Simulation summary

hydroxylated monoclinic HfO2(-111), with 2.3 terminal OH and 2.3 bridging OH per nm², intact adsorbed AsH3, coverage 0.76 per nm² | r2SCAN on r2SCAN+rVV10 geometries | vacuum level with the adsorbate relative to that of the adsorbate-free surface -0.27 eV
(010) face of orthorhombic NiSi (Pnma, b shortest), initially bare, with chlorine adsorbed at an areal density of 10.6 atoms nm⁻², removal of one surface atom as SiCl4(g), 1.13 nm² surface cell | RPBE//r2SCAN+rVV10 (remark: not checked against measurements; a rebuilt layer, which a real surface needn't reach; an upper bound; the starting surface has a lower form) | removal energy of the most easily removed site found, with surface species providing any ligands -0.67 eV